| crystal | case | functional | remark | nearest nonbonded approach of adsorbate H to surface Co [Å] | maximum change in Si–N bond length upon adsorption [Å] |
|---|---|---|---|---|---|
| SiMe2(NMe2)2 adsorbed on Co(0001), with a full layer of H in fcc hollows | undissociated, 1.19 molecules/nm² | r²SCAN+rVV10 | at best metastable, as a reacted form is lower in r2SCAN+rVV10 | 2.92 | 0.028 |